Calculated properties

r²SCAN gives MgTiIrCu in F-43m a formation energy of -0.46 eV per atom.